compound & system & functional & remark & result \\
\hline
amorphous Al2O3 between TaN(001) electrodes with 4.8 more O per nm² & O atom (bonded to 1 Al at 1.75 Å and 1 Ta at 1.86 Å with an angle of 132°; 3.4 Å from the defect's centre; 2.0 Å into the amorphous Al2O3 from the electrode's outer plane) at an O vacancy (2.0 Å into the amorphous Al2O3 from the electrode's outer plane) in a stack & PBEsol ΔSCF on r2SCAN geometries & atoms' shifts narrowly missed their lab check; one small model of the interface; the stack has a lower, rebuilt form; a lower structure may be missing; the oxide's binding energies are probably too high & XPS binding energy of O 1s with respect to the Fermi level, calibrated to a single experimental line 530.98 eV \\
amorphous Al₂O₃ bearing 7.2 fluorine atoms per square nanometer & O atom (bonded to C, and to Al of the surface) of intact adsorbed HCOOH, adsorbed at a surface density of 0.90 × 10¹⁴ per cm² & r2SCAN ΔSCF on r2SCAN+rVV10 geometries & its lab check passed, but had no case like this; one small patch, and a learned potential made the glass; the surface is metastable, as it has a lower form & O 1s BE (vs. E_vac of the adsorbate-free surface, one-point calibration to experiment) 540.49 eV; binding energy offset of the oxygen 1s photoemission peak from the substrate's own peak 2.77 eV; O 1s core-level shift excluding final-state screening, relative to the same line of the substrate 1.76 eV; core-hole screening contribution to the O 1s BE shift relative to the substrate signal 1.01 eV \\
hydroxylated wurtzite ZnO(0001), with 5.6 bridging OH per nm² & O atom (in C2F3O2; bonded to C, and to Zn of the surface; one of 2 alike) of the adsorbed product of the step OH* + CF3COOH → O2CCF3* + H2O, coverage 0.92 per nm² & HSE06 ΔSCF on r2SCAN+rVV10 geometries & its lab check passed, but had no case like this; the slab has an unscreened polarization field; the slab's own field lowers the top's lines by roughly 0.2 eV against the substrate's; the product may have lower forms & O 1s BE (vs. E_vac of the adsorbate-free surface, one-point calibration to experiment) 535.71 eV; binding energy offset of the oxygen 1s photoemission peak from the substrate's own peak 2.60 eV \\
Ir(111)-(2×2) with 0.25 ML of O in fcc sites & surface O atom (bonded to Ir, and to Hf of the adsorbate; 0.8 Å above the adsorbate-free surface's top heavy atom) beside intact adsorbed HfI4, adsorbed at a surface density of 0.98 × 10¹⁴ per cm² & RPBE ΔSCF on r2SCAN+rVV10 geometries & its lab check passed, but had no case like this; partly dissociated, with a bond stretched by over 18%; at best metastable, as a reacted form is lower; a bond of the surface opens & Fermi-referenced O 1s XPS binding energy calibrated to a single measured peak 529.24 eV \\
HfO₂ (amorphous, 6.7 surface OH per nm²) & surface O atom (bonded to H and Hf, and to Hf of the adsorbate; 1.5 Å below the adsorbate-free surface's top heavy atom) beside the adsorbed product of the step O-H* + HfCl4 → O-HfCl3* + HCl, adsorbed at a surface density of 0.84 × 10¹⁴ per cm² & r2SCAN ΔSCF on r2SCAN+rVV10 geometries & its lab check passed, but had no case like this; one small patch, and a learned potential made the glass; the product may have lower forms & O 1s BE (vs. E_vac of the adsorbate-free surface, one-point calibration to experiment) 536.65 eV; binding energy offset of the oxygen 1s photoemission peak from the substrate's own peak 2.30 eV; O 1s core-level shift excluding final-state screening, relative to the same line of the substrate 1.28 eV; core-hole screening contribution to the O 1s BE shift relative to the substrate signal 1.02 eV \\
α-cristobalite SiO2(101) with 4.9 single silanols per nm² & surface O atom (bonded to H and Si, and to La of the adsorbate; 0.1 Å above the adsorbate-free surface's top heavy atom) beside intact adsorbed LaCp3, coverage 0.61 per nm² & r2SCAN ΔSCF on r2SCAN+rVV10 geometries & its lab check passed, but had no case like this & O 1s BE (vs. E_vac of the adsorbate-free surface, one-point calibration to experiment) 538.75 eV; binding energy offset of the oxygen 1s photoemission peak from the substrate's own peak 0.78 eV; O 1s core-level shift excluding final-state screening, relative to the same line of the substrate 0.72 eV; core-hole screening contribution to the O 1s BE shift relative to the substrate signal 0.06 eV \\
TiN(001)/m-ZrO₂(010)/TiN(001) (+5.5 O/nm²) & O atom (bonded to 4 Zr at 2.13 to 2.34 Å; 4.5 Å into the monoclinic ZrO2(010) from the electrode's outer plane) in a stack & PBEsol ΔSCF on r2SCAN geometries & atoms' shifts narrowly missed their lab check; one small model of the interface; the oxide's binding energies are probably too high & XPS binding energy of O 1s with respect to the Fermi level, calibrated to a single experimental line 530.91 eV \\
Ge(100)-2×1 surface saturated with H–Ge–Ge–OH dimers, all oriented the same way within a row & surface O atom (bonded to H and Ge, and to Si of the adsorbate; donating an H bond to Cl; level with the adsorbate-free surface's top heavy atom) beside reacted SiMe3Cl (split into C3H9Si (on O) and Cl (with no bond to the surface)), adsorbed at a surface density of 0.78 × 10¹⁴ per cm² & PBEsol ΔSCF on r2SCAN+rVV10 geometries & its lab check passed, but had no case like this; other products may be lower & O 1s BE (vs. E_vac of the adsorbate-free surface, one-point calibration to experiment) 537.08 eV \\